DFT results

Q: What does r2SCAN with HSE06 band edges give for crystalline NbW on amorphous HfO2 with 2 O/nm² between them (remark: a learned potential made the glass; doubtful)?
A: The E<sub>F</sub> − E<sub>v</sub> at the interface is 3.861 eV.

Q: What does r2SCAN+rVV10 with HSE06 band edges give for I-42d AgGaTe2(101) on I-42d ZnSnSb2(101), fit 2 (remark: this method missed its lab check)?
A: The VBM of AgGaTe<sub>2</sub> relative to ZnSnSb<sub>2</sub> is -0.50 eV and the CBM of AgGaTe<sub>2</sub> relative to ZnSnSb<sub>2</sub> is 0.20 eV.

Q: What does r²SCAN give for a-ErScO<sub>3</sub> deposited on GaN (remark: a learned potential made the glass)?
A: The density of the dielectric is 6.274 g cm⁻³ and the optical permittivity of the dielectric is 3.896.

Task: estimate the r2SCAN+rVV10 with HSE06 band edges result for Sr<sub>3</sub>Sn<sub>2</sub>O<sub>7</sub>(100)/orthorhombic perovskite BaTiO<sub>3</sub>(100).
Answer: VBM of Sr<sub>3</sub>Sn<sub>2</sub>O<sub>7</sub> relative to BaTiO<sub>3</sub> -0.37 eV and CBM of Sr<sub>3</sub>Sn<sub>2</sub>O<sub>7</sub> relative to BaTiO<sub>3</sub> 0.25 eV

Q: What does r2SCAN+rVV10 give for Zr<sub>2</sub>Ni(101) on SrZnO<sub>2</sub>(101) (remark: this method failed a lab check: work of separation)?
A: The W<sub>sep</sub> is 2.45 J/m^2.

Q: What does r2SCAN+rVV10 give for P21/c Pb2O3(10-1) on Fm-3m MgO(100)?
A: The W<sub>sep</sub> is 0.74 J/m^2, the shortest nearest-neighbor distance across the interface is 2.10 angstrom and the dipole-induced potential shift at the interface is 0.29 eV.

Task: estimate the r²SCAN result for ZrIr2 on In2AsP(001).
Answer: interface energy per unit area 0.51 J/m^2

Task: estimate the r²SCAN result for the Ni<sub>3</sub>Sb/GaN(10-10) interface.
Answer: interface energy per unit area 1.35 J/m^2

Q: What does r2SCAN+rVV10 with HSE06 band edges give for a Pd(111)/BeO(10−10) (wurtzite structure) stack?
A: The E<sub>c</sub> − E<sub>F</sub> at the interface is 5.85 eV.

Q: What does r2SCAN+rVV10 give for GeSb<sub>2</sub>Te<sub>4</sub>(0001) on hexagonal MoTe<sub>2</sub>(0001)?
A: The W<sub>sep</sub> is 0.29 J/m^2, the shortest nearest-neighbor distance across the interface is 3.80 angstrom and the dipole-induced potential shift at the interface is -0.02 eV.

Q: What does r2SCAN+rVV10 give for F-43m SiGe(110) on P-4m2 AlInP2(112) [zincblende (110)], fit 2?
A: The W<sub>sep</sub> is 2.38 J/m^2, the distance between the closest film and substrate atoms is 2.28 angstrom and the dipole-induced energy shift at the interface is 0.33 eV.

Q: What does r2SCAN+rVV10 give for hexagonal CdSe(10-10) on monoclinic ZrO<sub>2</sub>(11-1)?
A: The W<sub>sep</sub> is 0.67 J/m^2, the shortest nearest-neighbor distance across the interface is 2.36 angstrom and the dipole-induced potential shift at the interface is 0.69 eV.